{"formula": "GaIn3N2Sb2", "sg": "Pm, monoclinic", "xc": "rev-vdW-DF2", "DOS within ~0.2 eV of EF [states/eV per atom]": 0.298}
{"formula": "beta′-TiNi2Al", "case": "(001) plane strained biaxially by -0.8%", "xc": "r2SCAN", "DOS within ~0.2 eV of EF [states/eV per atom]": 0.809, "⟨vF⟩ [10⁵ m/s]": 3.143, "elastic strain energy [meV/atom]": 1.208, "direction-averaged in-plane stress σip (positive for tension) [GPa]": -1.602}
{"formula": "Cd3Zn2Se4Te", "sg": "Imm2, orthorhombic", "xc": "Stillinger-Weber (force field)", "average volume per atom [Å³ per atom]": 26.7}
{"formula": "Zr3Ta5N8", "sg": "Amm2, orthorhombic", "case": "constrained to the Ta5Nb3N8 lattice", "xc": "PBEsol", "theoretical VBM–CBM gap [eV]": 0.00}
{"formula": "Mg2Y3", "sg": "P4/mmm, tetragonal", "case": "at 3 GPa", "xc": "optPBE-vdW", "reflectance at 589 nm [%]": 56.63, "index of refraction n for 589 nm light": 2.801, "k at 589 nm": 3.375, "k at 193 nm": 2.119}
{"formula": "V7Ge", "sg": "Pm-3, cubic", "xc": "PBEsol", "average volume per atom [Å³ per atom]": 13.0}
{"formula": "Rb2InBiI6", "sg": "Fm-3m, cubic", "xc": "PBEsol", "average volume per atom [Å³ per atom]": 47.0}
{"formula": "delta-AuSn", "case": "uniaxial strain ∥ [0001]: +1.5%", "xc": "LAK", "remark": "doubtful", "elastic strain energy [meV/atom]": 1.296}